DFT results

Crystal	Space group	Case	Method	Remark	Result
B3 beryllium telluride	-	T = 300 K	r2SCAN	-	median mean free path of heat-carrying phonons 160 nm; median group velocity of heat-carrying phonons 2.4 km/s; median phonon lifetime (heat-carrying modes) 64 ps
orthorhombic SrGeS2	Pmc2_1	T = 300 K	r2SCAN	-	single-grain lattice thermal conductivity κ_l (a axis, 100 nm grain) 2.3 W/(m K); b-axis κ_ph within one 100 nm crystallite 1.6 W/(m K); κ_L ∥ c (within one 100 nm grain) 1.4 W/(m K)
Ag3BO3	R-3c	-	r2SCAN	-	d_NN(B–O) 1.38 Å; d_NN(Ag–O) 2.13 Å
cubic Bi5AgSe8	F-43m	T = 300 K	r2SCAN+rVV10	-	phonon frequency at 50% of cumulative κ_lat (grain size 100 nm) 21 cm-1; phonon frequency at 90% of cumulative κ_lat (grain size 100 nm) 81 cm-1
SbTeI	C2/m	-	HSE06 + SOC	-	Seebeck coefficient S (undoped, DOS scattering, 600 K) -839 uV/K; Seebeck coefficient S (undoped, DOS scattering, 900 K) -568 uV/K
InSbS	Cm	-	r2SCAN+rVV10	-	mass-specific isochoric heat capacity at 298 K 0.263 J g⁻¹ K⁻¹
Li2PdF6	P42/mnm	electrons	r2SCAN + SOC	-	Seebeck coefficient (1e+18 cm⁻³ doping, 600 K) -834 uV/K; Seebeck coefficient (1e+19 cm⁻³ doping, 600 K) -636 uV/K; Seebeck coefficient (1e+20 cm⁻³ doping, 600 K) -437 uV/K; Seebeck coefficient (1e+21 cm⁻³ doping, 600 K) -236 uV/K
tetragonal MgRbP	P4/nmm	-	r2SCAN+rVV10	-	average on-site force constant of Rb 34 N/m; average on-site force constant of Mg 93 N/m; average on-site force constant of P 98 N/m
RbLiTeO3·2H2O	P1	-	r2SCAN	without LO-TO splitting	highest phonon wavenumber at q = 0 (without LO–TO splitting) 3221 cm-1
LaSeF	P63/mmc	at 300 K	r2SCAN	-	ω at 50% κ_ph accumulation 78 cm-1; ω at 90% κ_ph accumulation 128 cm-1
triclinic Cu2BaP2S6	P-1	-	HSE06	-	clamped-ion dielectric permittivity ε(∞) 5.08; index of refraction 2.25; optical birefringence 0.296; sub-bandgap reflectance 0.149; electronic polarisability 35.4 Å³ per formula unit
cubic Laves phase Mg2Th	-	-	r2SCAN	-	ħω_max 42 meV